DFT results

a-Si3N4 (4.3 NH2/nm², 4.3 NH/nm²) vs. a-SiO2 (4.1 OH/nm²), initial uptake of tricarbonyl(1,3-cyclohexadiene)ruthenium with no inhibitor, precursor at 10 Pa
functional: transition-state theory on rev-vdW-DF2//r2SCAN+rVV10 (no better than guessing on published processes)
remark: this method missed its lab check on sticking probabilities; first steps on ideal surfaces, not a film's selectivity; one patch of a glass that a learned potential made; the limits are for a further step that takes 1 s or no time; the slab has a lower form; this approach missed its lab check on selectivity; uptake on SiO2 may be too low
lower limit of log10 of the uptake rate on Si3N4 over that on SiO2 (150 °C): -11.1
lower limit of log10 of the uptake rate on Si3N4 over that on SiO2 (250 °C): -8.8
lower limit of log10 of the uptake rate on Si3N4 over that on SiO2 (350 °C): -7.2
upper limit of log10 of the uptake rate on Si3N4 over that on SiO2 (150 °C): -1.7
upper limit of log10 of the uptake rate on Si3N4 over that on SiO2 (250 °C): 0.6
upper limit of log10 of the uptake rate on Si3N4 over that on SiO2 (350 °C): 0.4

4H-SiC (P63mc), Li on C's site, 4H polytype, quasi-cubic (k) C site, charge -1, Li relaxed off the site, like an interstitial beside a vacancy, no free-carrier scattering, 1e20 defects/cm³
functional: PBEsol (partly with r2SCAN force constants) + T-matrix and Boltzmann transport
remark: the same calculation in r2SCAN missed its lab check on dopants that give free carriers; the defect's scattering is probably a little low; from a small supercell, whose images affect the defect strongly
lattice thermal conductivity at 300 K (perpendicular to c): 187 W/(m K)
lattice thermal conductivity at 300 K (along c): 170 W/(m K)

an O vacancy near the interface of amorphous SiO2 on amorphous InGaZnO4 (model 2), 3.2 Å into the amorphous InGaZnO4 from interface 1, total charge +2, reaction: H in the O vacancy + H on a nearby anion → the vacancy + H2
functional: HISS + transition-state theory with a kT/h prefactor
remark: one path at one site in one model; may include a change elsewhere in the stack; not checked against measurements
log10 of the zero-point-corrected forward rate per second (at 125 °C): -4.7
log10 of the zero-point-corrected forward rate per second (at 400 °C): 2.8

coherent epitaxial Rh film on Ta(110), 3 monolayers
functional: r2SCAN+rVV10
work function: 4.64 eV
shortest distance from the first layer to substrate Ta: 2.59 Å
Bader charge per atom of the first layer: -0.52 e
magnitude of the top layer's Hirshfeld spin moment per atom: 1.41 μB
top layer's d-band centre relative to the Fermi level: -1.72 eV

a-InGaZnO (In:Ga:Zn = 4:2:3), Ga atom (bonded to 4 O at 1.81 to 1.90 Å), defect-free, quenched sample 1
functional: DFT-r2SCAN
remark: such values missed their lab check; a learned potential made the glass; the sign means little, as η is near 1
quadrupole coupling C_Q of ⁷¹Ga: -8.4 MHz
field-gradient asymmetry η: 0.90

a-InGaZnO (In:Ga:Zn = 1:3:6), O atom (bonded to 3 Zn; 3.23 Å from the defect) at interstitial H (charge -1; as H on metal; nearest metals Ga at 1.6 Å, Zn at 1.9 Å, Zn at 2.6 Å, Ga at 2.7 Å and Ga at 3.1 Å)
functional: HSE06 on r2SCAN geometries
remark: such values missed their lab check; a learned potential made the glass; usually not the lowest form at this charge
quadrupole coupling C_Q of ¹⁷O: 4.94 MHz

single Ru atom on unsupported pristine trigonal-prismatic (1H) monolayer MoS2 at 6% equibiaxial tensile strain, at the transition state for passing through
functional: r2SCAN+rVV10
deformation energy of the sheet: 4.83 eV

aqueous C3H8NO2⁺ ion, singlet, protonated at amine N and carboxyl O; ligand, in any protonation state: L-alaninate
functional: B3LYP-D4/C-PCM with no outer waters
O-H bond length of the most positive H: 0.977 Å
zero-point energy: 320.0 kJ/mol

CsCl-type IrLu, r2SCAN structure
functional: LAK + Boltzmann transport with a constant mean free path
remark: the same calculation in r2SCAN missed its lab check; the mean Hall coefficient's sign depends on the scattering that is assumed
ordinary weak-field Hall coefficient at 295 K (negative if electron-like): 0.610 ×10⁻¹⁰ m³/C

isolated system of one neutral iron atom and one neutral cadmium atom, lowest electronic state found, relative to the separate atoms
functional: scalar-relativistic MP2
remark: not checked against measurements; less sure, as one determinant describes the pair poorly
interaction energy (0.5 Å apart): 1984.0 eV
interaction energy (1.3 Å apart): 39.65 eV
interaction energy (2.6 Å apart): -0.035 eV

low quartz (silica), Si-site As paired with Si-site C, charge +1, atom: C with 3 O at 1.28 to 1.29 Å, part of the defect
functional: HSE06 ΔSCF on r2SCAN geometries
remark: such values missed their lab check
core-level C 1s binding-energy shift (relative to C on Si's site at charge 0): 1.17 eV

an isolated pair of neutral Sr and Bi atoms, lowest electronic state found, spin-unrestricted
functional: scalar-relativistic PBE0
remark: unlike r2SCAN's
net number of unpaired spins (0.4 Å apart): 5

bare, unpassivated (100) MgO, surface Mg atom (bonded to 5 O, and to C of the adsorbate; level with the adsorbate-free surface's top heavy atom) beside intact adsorbed AlMe3, coverage 0.71 per nm²
functional: HSE06 ΔSCF on r2SCAN+rVV10 geometries
remark: its lab check passed, but had no case like this
core-level Mg 2p3/2 binding-energy shift (relative to the substrate's own line): 0.71 eV

gas-phase reaction Ti(MeCp)Me3 → Ti(MeCp)Me2 + Me
functional: CCSD(T)//PBE0-D3(BJ)
bond dissociation enthalpy at 298 K: 243.8 kJ/mol

normal spinel magnesium aluminate, Al-site In
functional: DD-RSH-CAM
remark: the host's gap may be too wide
transition level above valence band (0/-2): 8.29 eV
transition level below conduction band (0/-2): 0.94 eV

adsorbed MoOF4 on Mo(110) with preadsorbed O at 8.0 atoms/nm², 1.12 nm² cell
functional: rev-vdW-DF2
remark: the layer rearranges into a higher form than its reference, and a lower one may exist
net Bader charge on the adsorbate: -1.95 e
work function change on adsorption: 0.61 eV
highest harmonic wavenumber of the adsorbate: 632 cm-1